Calculated properties

Formula; Space group; Case; Theory; Remark; Surface energy [J m-2]
ScNb2Si2; P4/mbm; (100) surface, 10.3 Å film; SevenNet-l3i5 (machine-learned potential); -; 2.0
Y3AsS2; Immm; (100) face, slab thickness = 7.9 Å; mBEEF; doubtful: it includes the strain energy of another functional's geometry; 1.1
Ti4VGe3; I4/mcm; (101) face, slab thickness = 8.8 Å; PET-OMAD-S (machine-learned potential); -; 2.0
LaTaGe; P4/nmm; (100) face, slab thickness = 10.1 Å; optB88-vdW; doubtful: it includes the strain energy of another functional's geometry; 1.7
Sc4CoSb; C2/c; (010) surface, 12.2 Å film; SCAN+rVV10; doubtful: it includes the strain energy of another functional's geometry; 1.0
Pt2Ni; I4/mmm; (001) face, slab thickness = 11.0 Å; PET-OMat-S (machine-learned potential); -; 1.8
Ta4Nb5Rh; P4/mmm; (110) surface, 9.2 Å film; PBEsol; -; 2.5
ScNi2Ga; Fm-3m; (110) surface, 10.5 Å film; PBEsol; -; 1.6
Ti5Mn4Fe; P4/mmm; (101) surface, 11.5 Å film; PBEsol; -; 2.7
Ru2RhCoAl4; R3m; (11-20) face, slab thickness = 6.2 Å; LDA; doubtful: it includes the strain energy of another functional's geometry; 2.6
Y2Au; Pnma; (010) face, slab thickness = 14.7 Å; HISS; doubtful: it includes the strain energy of another functional's geometry; 1.2
rock-salt ZnO; Fm-3m; (110) face, slab thickness = 9.1 Å; rigid-ion Morse (force field); -; 1.9
Ca2LaTaO6; C2/m; (010) surface, 8.8 Å film; r2SCAN+D3(BJ)-ATM; doubtful: the cells may differ in a second way, such as a distortion that only some of them made, so their differences needn't come from the stated change; 1.5
BaCoSi2; Pmmn; (100) surface, 3.9 Å film; PBEsol; -; 1.2
Yb5Si3; P6_3/mcm; (10-11) face, slab thickness = 11.9 Å; r2SCAN; doubtful; 1.0
Sc4Ag2ZnGa; R-3m; (11-20) surface, 9.5 Å film; LDA; doubtful: it includes the strain energy of another functional's geometry; 1.4
Ga8Sn; I4/mmm; (110) surface, 6.1 Å film; PBEsol; -; 0.7
Ti2MnFe; Fm-3m; (110) face, slab thickness = 4.1 Å; BEEF-vdW; doubtful: it includes the strain energy of another functional's geometry; 2.4
YNbN2O; Pmc2_1; (010) face, slab thickness = 6.2 Å; HISS; doubtful: it includes the strain energy of another functional's geometry; 0.8
SrBe2N2; I4/mcm; (100) surface, 8.4 Å film; r2SCAN; -; 2.2
trigonal BaSi2; P-3m1; (10-11) face, slab thickness = 11.6 Å; PET-MAD-S 1.6 (machine-learned potential); -; 0.5
TaW5; C2/m; (100) face, slab thickness = 19.0 Å; PBEsol; -; 4.4
Cs2NiBr5; I4mm; (100) face, slab thickness = 18.8 Å; PET-OMat-S (machine-learned potential); -; 0.1
Mg5ZnGa4; P4/mmm; (110) face, slab thickness = 7.0 Å; PBEsol; doubtful: the cells may differ in a second way, such as a distortion that only some of them made, so their differences needn't come from the stated change; 0.7